Computed values

[r2SCAN+U] monoclinic WO2 (P21/c): elastic tensor component C11 = 263 GPa, elastic tensor component C12 = 186 GPa, elastic tensor component C13 = 176 GPa, elastic tensor component C22 = 394 GPa, elastic tensor component C23 = 279 GPa, elastic tensor component C33 = 356 GPa